First-principles data

Task: estimate the rev-vdW-DF2 result for the Ti(NH3)Cl*-to-Ti(HCl)(NH2)* step over the N/Ti-terminated TiN(100) facet.
Answer: d(N–H) at the transition state for the bond being cleaved 2.49 angstrom, Cl-H bond length in the transition state (forming bond) 1.32 angstrom, rigid-slab imaginary frequency at the first-order saddle point, given as a positive number 355 cm-1, q_Bader(ads) at the TS 0.31 e and change in forward activation energy on including zero-point energy -0.17 eV

Q: What does rev-vdW-DF2 give for (CH3)3CNH2(ads) → (CH3)3CNH(ads) + H(ads) on the Mo(321) surface?
A: The d(N–H) at the transition state for the bond being cleaved is 1.39 angstrom, the rigid-slab imaginary frequency at the first-order saddle point, given as a positive number is 1252 cm-1, the q_Bader(ads) at the TS is -0.30 e and the change in forward activation energy on including zero-point energy is -0.18 eV.

Task: estimate the rev-vdW-DF2 result for the reaction of adsorbed N,N'-dimethylacetamidinate with adsorbed NH3 to give adsorbed N,N'-dimethylacetamidine and adsorbed NH2 on Ru(10-15) (HMe-amd: N,N'-dimethylacetamidine, Me-amd: N,N'-dimethylacetamidinate).
Answer: d(N–H) at the transition state for the bond being cleaved 1.36 angstrom, N-H bond length in the transition state (forming bond) 1.25 angstrom, rigid-slab imaginary frequency at the first-order saddle point, given as a positive number 1127 cm-1, q_Bader(ads) at the TS -0.48 e and change in forward activation energy on including zero-point energy -0.15 eV

Q: What does rev-vdW-DF2 give for Mo(NH2)Cl4* decomposition to Mo(NH)Cl4* + H* over Mo/N-terminated β-Mo2N(001)?
A: The d(N–H) at the transition state for the bond being cleaved is 1.38 angstrom, the rigid-slab imaginary frequency at the first-order saddle point, given as a positive number is 1285 cm-1, the q_Bader(ads) at the TS is -1.41 e and the change in forward activation energy on including zero-point energy is -0.20 eV.

Task: estimate the rev-vdW-DF2 result for the reaction Hf(N(CH3)2)(NH)* → Hf(N(CH3)2)N* + H* on Hf/N-terminated HfN(100) (remark: the program warned about an electronic state; the barrier may be too low, as DFT didn't follow the whole path).
Answer: d(N–H) at the transition state for the bond being cleaved 1.50 angstrom, rigid-slab imaginary frequency at the first-order saddle point, given as a positive number 1268 cm-1, q_Bader(ads) at the TS -0.80 e and change in forward activation energy on including zero-point energy -0.13 eV

Task: estimate the rev-vdW-DF2 result for the conversion of adsorbed NH3 and adsorbed oxygen into adsorbed NH2 and adsorbed OH on Ir(111).
Answer: d(N–H) at the transition state for the bond being cleaved 1.41 angstrom, H-O bond length in the transition state (forming bond) 1.12 angstrom, rigid-slab imaginary frequency at the first-order saddle point, given as a positive number 468 cm-1, q_Bader(ads) at the TS -0.57 e and change in forward activation energy on including zero-point energy -0.14 eV

Q: What does rev-vdW-DF2 give for bond cleavage in NH3* yielding NH2* + H* on ε-TaN(10-11) terminated by N atoms?
A: The d(N–H) at the transition state for the bond being cleaved is 1.40 angstrom, the rigid-slab imaginary frequency at the first-order saddle point, given as a positive number is 1426 cm-1, the q_Bader(ads) at the TS is -0.06 e and the change in forward activation energy on including zero-point energy is -0.16 eV.

Task: estimate the rev-vdW-DF2 result for the reaction CH3NH2* → CH3NH* + H* on Ru/Si-terminated CsCl-type RuSi(110).
Answer: d(N–H) at the transition state for the bond being cleaved 1.54 angstrom, rigid-slab imaginary frequency at the first-order saddle point, given as a positive number 999 cm-1, q_Bader(ads) at the TS -0.45 e and change in forward activation energy on including zero-point energy -0.25 eV

Q: What does rev-vdW-DF2 give for *N2H4 → *NH2NH + *H on CH2CHCH2*-precovered Rh(111), 3.0 CH2CHCH2* nm⁻² (periodic surface cell of 1.01 square nanometres)?
A: The d(N–H) at the transition state for the bond being cleaved is 1.51 angstrom, the rigid-slab imaginary frequency at the first-order saddle point, given as a positive number is 840 cm-1, the q_Bader(ads) at the TS is -0.04 e and the change in forward activation energy on including zero-point energy is -0.22 eV.